compound, space group, method, bulk modulus K [GPa]
F7 In1 Sr2, "P2₁/c, no. 14", DFT (r2SCAN), 74
Bi1 Fe1 Mn1 O6 Sr1, "R3, no. 146", r2SCAN+U+rVV10, 162